Simulation summary

* gas-phase reaction HfCp(OH)3 → HfCp(OH)2 + OH: a collision-limit estimate on PBE0-D3(BJ) (remark: not checked against measurements) log10 of the upper limit to the high-pressure-limit rate constant (s⁻¹) at 200 °C -37.6, log10 of the upper limit to the high-pressure-limit rate constant (s⁻¹) at 300 °C -28.1, log10 of the upper limit to the high-pressure-limit rate constant (s⁻¹) at 400 °C -21.4
* bond cleavage in adsorbed CH3O yielding HCHO* + H* on the Mo/Si termination of tetragonal MoSi2(110): optB88-vdW//rev-vdW-DF2 (remark: the same calculation in rev-vdW-DF2 missed its lab check) transition-state energy relative to the adsorbed reactant 1.11 eV
* amorphous SiOₓ with x = 1.75 (modelled as Si40O70), one H2O molecule, at one cell's bottleneck, in a ring of 7 Si and 6 O atoms, centred 1.98 Å from the nearest atom of the undisturbed glass, closest contact H to O 1.80 Å: r²SCAN+rVV10 (remark: not checked against measurements; the glass is a bond-switching model) permeation energy barrier ΔE_perm (top of the easiest pathway through the glass, with the free gas as zero) 0.32 eV, diffusion barrier (highest point on the lowest-barrier path through the glass, relative to the lowest-energy site) 0.93 eV, zero-point contribution to the permeation barrier 0.11 eV
* Pd3Si in Pnma, r2SCAN structure, axes c < a < b: r²SCAN+SOC + Boltzmann transport with a constant mean free path (remark: the same calculation in r2SCAN missed its lab check) normal Hall coefficient at 295 K (low field along a, negative for n-type conduction) 7.69 ×10⁻¹⁰ m³/C, low-field Hall coefficient R_0 for H ∥ b at T = 295 K -13.2 ×10⁻¹⁰ m³/C, ordinary Hall resistivity per unit field ρ_H/B at 295 K for weak B along c (negative for electron-like conduction) 4.29 ×10⁻¹⁰ m³/C, direction-averaged ordinary low-field Hall coefficient R_H at 295 K (negative for electrons) -0.407 ×10⁻¹⁰ m³/C